Formula & Space group & Functional & Result \\
\hline
Ta$_6$NiRh$_5$ & Immm, orthorhombic & r2SCAN meta-GGA & optical absorption per unit volume of a small spherical particle in water between 400 and 700 nm 12 μm²/μm³; optical absorption per unit volume of a small spherical particle in water between 700 and 1350 nm 5.3 μm²/μm³ \\
MnV5O12 & C2 & r2SCAN+U & conduction-band density-of-states effective mass 4.2 m₀; conduction band effective density of states N$_c$ at 300 K 2.2e+20 cm^-3; energy distance to the next-lowest conduction band with the same spin orientation 0.00 eV; E$_{CBM}$(opposite spin) − E$_{CBM}$ 0.32 eV; hole effective mass m$_p$* 2.5 m₀; density of states effective mass of holes 1.9 m₀ \\
Cu$_2$InSe$_2$S & Cc, monoclinic & r2SCAN meta-GGA & minimum copper–sulfur bond distance d$_{min}$ 2.26 angstrom; minimum copper–selenium bond distance d$_{min}$ 2.39 angstrom; minimum indium–sulfur bond distance d$_{min}$ 2.48 angstrom \\
C$_{16}$H$_{40}$Br$_6$Mg$_4$O$_5$ & I$\bar{4}$, tetragonal & r2SCAN + spin-orbit coupling & SOC-induced valence-band spin splitting 0.00 meV; CB spin splitting 0.00 meV \\